Compound  Space group  Functional  Remark  ΔE$_{f}$ [eV atom⁻¹]
SrPdCl$_{6}$  R$\bar{3}$m  PET-MAD-S 1.6 (machine-learned potential)  doubtful: it relaxed to a cell whose proportions differ from the given one's by over 8%  -1.38
TaW4Mo4  I4/mmm  DFT-LDA  -  -0.07